DFT results

formula & symmetry & functional & result \\
\hline
Pb$_{3}$Ge$_{2}$Sn & Imm2, No. 44 & HISS & mean density of states in a window of roughly ±0.2 eV centred on E$_{F}$ 0.159 states/eV per atom \\
hafnium zirconium tantalum germanide (HfZrTa$_{2}$Ge$_{2}$) & I4mm, No. 107 & DFT-PBEsol & mean density of states in a window of roughly ±0.2 eV centred on E$_{F}$ 0.459 states/eV per atom; G$_{H}$ 68.82 GPa; VRH Young's modulus 181.2 GPa; elastic constant C$_{11}$ 212.7 GPa; elastic constant C$_{12}$ 181.9 GPa; elastic constant C$_{13}$ 90.98 GPa \\